## F₆Pb₂Zn [Aea2]
r2SCAN+rVV10 results
ΔH_f: -2.61 eV/atom

## B₂CTb [Pbam]
DFT (PBE) results
ΔH_f: -0.52 eV/atom

## OSTi₃ [Pnma], spin polarisation off
DFT (PBE) results
ΔH_f: -1.61 eV/atom

## TlSbO4 [I41md]
r2SCAN+rVV10 results
ΔH_f: -1.24 eV/atom

## AsTe₂ [C2/m]
r2SCAN+rVV10 results
ΔH_f: 0.05 eV/atom

## Mg₃N₄U [I4/mmm]
r2SCAN meta-GGA results
ΔH_f: -1.31 eV/atom

## NaZr2VSe4 [R-3m]
r2SCAN+rVV10 results
ΔH_f: -1.37 eV/atom

## Hf₂N₄Ti [R3m]
r2SCAN meta-GGA results
ΔH_f: -1.74 eV/atom

## Cr₅Lu₇O₁₈ [P2₁/m]
r2SCAN+U results
ΔH_f: -3.28 eV/atom

## ordered Cs₀.₅Rb₀.₅BaSb [Pmn2₁]
r2SCAN+rVV10 results
ΔH_f: -1.00 eV/atom

## Cs₂KO₆Os [P1]
r2SCAN meta-GGA results
ΔH_f: -1.36 eV/atom

## P₃RbZn₄ [P4/mmm]
r2SCAN+rVV10 results
ΔH_f: -0.40 eV/atom